{"formula": "C", "sg": "Fd-3m, no. 227", "case": "(110) facet, 8.8 Å film, hydrogen-capped", "xc": "rSCAN", "remark": "doubtful: it includes the strain energy of another functional's geometry", "surface energy relative to the bulk and H2 molecules [J/m²]": -0.902}